Computed values

Compound  Space group  Theory  V/N [A^3/atom]
CdNiPCl  I-4m2, #119  DFT-PBE  20
ordered Si0.5Ge0.5  Imm2, #44  DFT-PBEsol  21